| compound | space group | case | method | lattice thermal conductivity [W/(m K)] | isotopically pure lattice thermal conductivity [W/(m K)] | lattice thermal conductivity in 100 nm grains [W/(m K)] | lattice thermal diffusivity [mm²/s] | isochoric heat capacity [MJ/(m³ K)] | heat capacity weighted anharmonic linewidth percent of frequency |
|---|---|---|---|---|---|---|---|---|---|
| ThBa3Se7 | #44 | temperature: 600 K | r2SCAN+rVV10 | 0.81 | 0.81 | 0.68 | 0.62 | 1.30 | 4.8 |
| CrZn2N3 | #36 | temperature: 600 K | r²SCAN | 10 | 11 | 5.5 | 3.1 | 3.38 | 3.3 |
| ScPSe2S2 | #2 | temperature: 600 K | r2SCAN+rVV10 | 1.2 | 1.2 | 0.98 | 0.69 | 1.69 | 4.4 |
| Pt2PdFeO6 | #65 | temperature: 600 K | r2SCAN+U | 14 | 14 | 8.6 | 4.2 | 3.38 | 1.8 |